First-principles data

| Formula | Space group | Functional | Remark | Result |
|---|---|---|---|---|
| Co1 I18 Pb8 Tb18 | P3̄m1, #164 | r2SCAN+rVV10 | 4f moments left out; the magnetic order is undecided | magnetization M 0.0 μB/atom |
| orthorhombic perovskite BaHfS₃ | - | r2SCAN meta-GGA | - | mean atomic volume 24 Å³ per atom |